DFT results

crystal & case & functional & remark & E$_{ads}$ per O atom vs. gas-phase H$_{2}$O − H$_{2}$, negative when exothermic [eV] \\
\hline
a layer of atomic O on the Si/Ti-terminated C54-TiSi2(131) surface & axes a < b < c, 9.5 O atoms/nm² & BEEF-vdW on rescaled rev-vdW-DF2 geometries & the same calculation in rev-vdW-DF2 missed its lab check on pure metals & -1.45 \\